Simulation summary

Ge3As4 (P31c), O substituting for As (site 2 of 4), 1 in 16
functional: PBEsol
calculated electronic gap between occupied and empty levels: 0.000 eV

BAl3P2As2 (P3m1), Pb-on-B substitution (Pb_B), on 1 of 4 sublattice sites
functional: LDA
calculated electronic gap between occupied and empty levels: 0.000 eV